First-principles data

## decomposition of adsorbed CH₂CCHCCH to adsorbed CH₂CCHC and adsorbed CH on Al-terminated θ-CuAl₂(001)
rev-vdW-DF2 results
C–C separation in the transition state of the bond undergoing scission: 2.15 angstrom
magnitude of the TS imaginary frequency with the slab atoms held fixed: 297 cm^-1
Bader charge on the adsorbate in the transition state (net): -4.26 e
zero-point energy contribution to the forward activation barrier: -0.09 eV

## surface reaction SiH₄_ads → SiH₃_ads + H_ads on Ru(0001) with 7.9 × 10¹⁴ cm⁻² of preadsorbed O, A = 1.02 nm²
rev-vdW-DF2 results
remark: this method missed its lab check on clean surfaces' barriers
Ea,rev (from separately adsorbed products): 0.08 eV
ETS − E(gas-phase reactant): -1.84 eV

## SiHI₃ adsorbed on the Si-terminated Mo₃Si(110) surface
rev-vdW-DF2 results
minimum adsorbate–surface I–Mo distance: 2.90 angstrom
d_min(Si_ads-Si_surf): 2.42 angstrom
longest I-Si bond length in the adsorbate: 2.77 angstrom
d_Si–H of the adsorbed species: 1.50 angstrom

## a-HfO₂ with an OH site density of 6.7 sites/nm², tricarbonyl(trimethylenemethane)ruthenium adsorbed, 1.19 nm² supercell, gas pressure 10 Pa
transition-state theory on ωB97M-V//r²SCAN+rVV10 results
remark: not checked against measurements; one patch of a glass that a learned potential made
log10 of the equilibrium fractional coverage by the intact molecule at 250 °C, ignoring reactions: -4.9

## GaAs, P_Ga, charge +1, spin 1/2, about C3v symmetry, nucleus: As with 1 P at 2.46 Å and 3 Ga at 2.48 to 2.49 Å, with the most spin, mean of 3 alike
hybrid DFT (HSE06) results
quadrupole coupling constant e²qQ/h of ⁷⁵As: 137 MHz
EFG asymmetry (Vxx − Vyy)/Vzz: 0.08
net unpaired spin inside the atomic Voronoi polyhedron: 0.164 electrons
net s-electron spin within the atom's projector augmented-wave sphere: 0.012 electrons
net p-electron spin within the atom's projector augmented-wave sphere: 0.077 electrons
d-projected spin magnetization within the atom's PAW sphere: 0.001 electrons

## amorphous Al2O3 with 7.2 OH per nm², tetrakis(dimethylamido)molybdenum adsorbed on a full inhibitor layer of bis(dimethylamino)dimethylsilane (bound by SiMe2(NMe2)2 + H* → SiC4H12N* + C2H7N; 1.8 per nm²), less one molecule per cell,, 1.11 nm² cell, gas at 10 Pa
transition-state theory on rev-vdW-DF2//r²SCAN+rVV10 results
remark: not checked against measurements; its electronic state is in doubt; one patch of a glass that a learned potential made; the slab has a lower form; with estimated vibrations
log10 of the equilibrium fractional coverage by the intact molecule at 250 °C, ignoring reactions: -9.3

## thermal ALD of CoAl on Al/Co-terminated CoAl(110) from CoCp(CO)2, then AlH3(N(CH3)3), doses: 10 Pa for 2 s then 100 Pa for 10 s, with 5 s purges
a mean-field microkinetic model on rev-vdW-DF2 (worse than guessing on published processes) results
remark: this model missed its lab check; the model has no sink for the precursor's carbon, so any that stays limits growth; the cycles deposit an excess of the co-reactant's metal, off the film's composition, with solid C favoured; the co-reactant alone keeps depositing its own metal
net Al gain per ALD cycle at a substrate temperature of 400 °C: 1.1e+07 atoms/nm²
net Co gain per ALD cycle at a substrate temperature of 400 °C: 1.1 atoms/nm²

## methyl-functionalized amorphous SiO₂ (model of SiOCH) with 2.8 Si-CH₃/nm² and 1.4 OH/nm², bis(ethylcyclopentadienyl)ruthenium adsorbed on a full inhibitor layer of 1,3-diisopropylimidazol-2-ylidene (bound by IiPr + H* → C9H17N2*; 0.7 per nm²), supercell area of 1.45 nm²
r²SCAN+rVV10 results
remark: one patch of a glass that a learned potential made; the slab may have a lower form
d(H_ads–O_surf), shortest: 2.28 angstrom
height of the precursor Ru atom above the topmost heavy atom of the undisturbed layer: 0.3 angstrom
adsorbate net charge from Bader analysis: 0.01 e

## Nb
rev-vdW-DF2 results
remark: has imaginary modes
minimum Nb-Nb distance: 2.851 angstrom

## 0.5 ML O(3-fold hollow)/Mo(110)-(2×1), C atom (bonded to O, and to 2 Mo of the surface) of intact adsorbed CO, θ = 0.89 nm⁻²
r²SCAN on r²SCAN+rVV10 geometries results
Bader charge on C in the ground state: 0.68 e
atoms-in-molecules (AIM) charge on C with the core vacancy present and its charge counted: 0.01 e
Bader electrons gained by the adsorbate upon core-hole creation (overestimates the charge transfer): 1.11

## gas-phase reaction e + ZnCl₂(OH₂) → ZnCl(OH₂) + Cl⁺ + 2e
B2GP-PLYP-D3(BJ)//ωB97X-D3(BJ) results
remark: not checked against measurements
thermodynamic threshold energy at 0 K: 17.39 eV

## amorphous InGaZnO4, O atom (bonded to 1 In and 2 Ga at 1.81 to 2.09 Å), defect-free, quenched sample 5
LAK on r²SCAN geometries results
remark: such values missed their lab check; a learned potential made the glass
C_Q(¹⁷O): 5.04 MHz